DFT results

transition-state theory on r2SCAN+rVV10 predicts that the reaction Si2H6(g) + H* → SiH3* + SiH4(g) (exchange with a surface group; the molecule's Si atom gives one of its own H atoms to the leaving group, and takes the surface's) at a surface Si atom on Si(001)-(2×1)-H surface (2.36 nm² cell) (remark: not checked against measurements) has a base-10 logarithm of the per-site rate (s⁻¹, per free site) of barrier crossing from the gas at 1 Torr and 400 °C of -9.5, a base-10 logarithm of the per-site rate (s⁻¹, per free site) of barrier crossing from the gas at 1 Torr and 600 °C of -6.7, a base-10 logarithm of the per-site rate (s⁻¹, per free site) of barrier crossing from the gas at 1 Torr and 800 °C of -4.9, a base-10 logarithm of the per-site rate (s⁻¹, per free site) of barrier crossing from the gas at 1 Torr and 1000 °C of -3.6, a log10(k/s⁻¹) from the adsorbed state at 400 °C of -1.1 and a log10(k/s⁻¹) from the adsorbed state at 600 °C of 2.1.

transition-state theory on HSE06-D3(BJ)//r2SCAN+rVV10 with a ωB97M-V cluster correction predicts that the etch step (*NH)2(*O)SiF + H2O(g) → (*NH)2SiF(OH) + *OH (H2O breaking the Si-O back bond; NH in place of two of the site's O neighbours) on OH-terminated SiO2(101) (α-cristobalite, single silanols, 4.9 OH nm⁻²) (1.63 nm² cell) (remark: r2SCAN+rVV10 missed its lab check on barriers) has a log10 reaction rate (s⁻¹ per free site, from gas, 1 Torr, 25 °C) of -21.4, a log10 reaction rate (s⁻¹ per free site, from gas, 1 Torr, 250 °C) of -11.5, a log10 reaction rate (s⁻¹ per free site, from gas, 1 Torr, 600 °C) of -6.1, a log10(k/s⁻¹) for barrier crossing from the adsorbed state at 25 °C of -21.0, a log10(k/s⁻¹) for barrier crossing from the adsorbed state at 250 °C of -6.9 and a log10(k/s⁻¹) for barrier crossing from the adsorbed state at 600 °C of 0.6.

transition-state theory on HSE06-D3(BJ)//r2SCAN+rVV10 gives the reaction H2O(g) → OH* + H* (dissociative adsorption) at the two atoms of one dimer (bare Ge and bare Ge) on clean Si(001)-(2×1) surface (2.36 nm² cell) (remark: r2SCAN+rVV10 missed its lab check on barriers) a base-10 logarithm of the per-site rate (s⁻¹, per free site) of barrier crossing from the gas at 1 Torr and 400 °C of 0.0, a base-10 logarithm of the per-site rate (s⁻¹, per free site) of barrier crossing from the gas at 1 Torr and 600 °C of 0.6, a base-10 logarithm of the per-site rate (s⁻¹, per free site) of barrier crossing from the gas at 1 Torr and 800 °C of 1.0 and a base-10 logarithm of the per-site rate (s⁻¹, per free site) of barrier crossing from the gas at 1 Torr and 1000 °C of 1.3.

transition-state theory on HSE06-D3(BJ)//r2SCAN+rVV10 predicts that the reaction GeH4(g) + Cl* → H* + GeH3Cl(g) (exchange with a surface group; the two bonds swap partners) at a surface Ge atom on Cl-covered Ge(110) (1.36 nm² cell) (remark: not checked against measurements; includes the strain of a crowded layer) has a base-10 logarithm of the per-site rate (s⁻¹, per free site) of barrier crossing from the gas at 1 Torr and 300 °C of -12.8, a base-10 logarithm of the per-site rate (s⁻¹, per free site) of barrier crossing from the gas at 1 Torr and 400 °C of -10.5, a base-10 logarithm of the per-site rate (s⁻¹, per free site) of barrier crossing from the gas at 1 Torr and 500 °C of -8.7 and a log10(k/s⁻¹) from the adsorbed state at 300 °C of -5.7.